DFT results

crystal  method  result
insertion of BF into the H<sub>3</sub>Si–OH bond  ωB97M-V (PySCF)  insertion barrier 25.50 kJ/mol
H<sub>3</sub>Ge–Cl bond insertion by SiCl<sub>2</sub>  MP2 (PySCF, basis: jun-cc-pV(Q+d)Z)  insertion barrier 31.49 kJ/mol
insertion of GeH(CH<sub>3</sub>) into the H<sub>3</sub>C–SiH<sub>3</sub> bond  CCSD(T) at the basis limit  insertion barrier 74.94 kJ/mol; reaction energy -147.58 kJ/mol; singlet-triplet gap of the attacker 122.48 kJ/mol
insertion of BCl into the H<sub>3</sub>Si–SiH<sub>2</sub>CH<sub>3</sub> bond  CCSD(T) at the basis limit  insertion barrier 55.26 kJ/mol; reaction energy -214.35 kJ/mol